DFT results

Calculations on TaVO5 (P21/m) (+1.5% biaxial strain in the (010) plane) with DFT (r2SCAN) yield a directionally averaged hole effective mass (harmonic mean) of 2.564 m_0, an E(ε) − E(0) of 4.360 meV per atom and a mean biaxial stress (tension positive) of 3.700 GPa.
With DFT-PBEsol, we obtain for HfW<sub>3</sub>Si<sub>4</sub> (Pmm2) an E<sub>form</sub> of -0.19 eV atom⁻¹.
With SevenNet-l3i5 (machine-learned potential), we obtain for CaZnF<sub>4</sub> (Cmmm) an E<sub>form</sub> of -3.13 eV atom⁻¹.
Calculations on Sr<sub>2</sub>ZrPbO<sub>6</sub> (C2/m) with DFT-PBE (remark: doubtful) yield a directionally averaged hole effective mass (harmonic mean) of 2.274 m_0.
Calculations on PbSn (F-43m) with PBEsol+SOC yield a N(E) within ~0.2 eV of E<sub>F</sub> of 0.183 states/eV per atom and a mean Fermi speed of 7.522 10⁵ m/s.
Calculations on zinc-blende InP (F-43m) with DFT (LDA) yield a calculated energy band gap of 0.60 eV. In the lab, it shows a band gap of 1.34 eV (zincblende, 300 K, direct).
Calculations on InGaN<sub>2</sub> (Cm) ((010) in-plane biaxial strain of -1.2%) with GFN1-xTB (tight binding) yield a cell volume per atom of 14.7 A^3/atom.
Calculations on LiAlPI (P63mc) (+2% biaxial strain in the (0001) plane, other dimensions held) with PBE+D3 (remark: doubtful) yield a N(E) within ~0.2 eV of E<sub>F</sub> of 0.163 states/eV per atom.
With PBE+D3, we obtain for Cs<sub>2</sub>SnZnBr<sub>6</sub> (I4/m) a calculated lowest direct band-gap energy E<sub>dir</sub> of 1.853 eV.
Calculations on RuHfSe4 (P4/mmm) with DFT-PBE (remark: without LO-TO splitting) yield a highest-frequency Γ mode without LO–TO splitting of 209 1/cm.
Calculations on Rb3Mn2F9 (P63/mmc) with PBE+U yield a largest single-site spin moment (m<sub>max</sub>) of 3.950 μ_B.
With DFT (r2SCAN), we obtain for Pt<sub>3</sub>Ni<sub>3</sub>Ge<sub>2</sub>Si (Pm) ((001) in-plane biaxial strain of -3%) a calculated energy band gap of 0.00 eV.